Q: What does SevenNet-l3i5 (machine-learned potential) give for monoclinic Pb2ScTaS6 in C2/m?
A: The lowest optical phonon at the zone centre (negative if imaginary) is -29.81 cm⁻¹.

Task: estimate the r2SCAN meta-GGA result for Cs4Au6S5 in P31m.
Answer: lowest optical phonon at the zone centre (negative if imaginary) 24.59 cm⁻¹, mean electronic relative permittivity 4.137, long-wavelength refractive index (mean over directions) 2.034 and birefringence (extraordinary less ordinary index) -0.251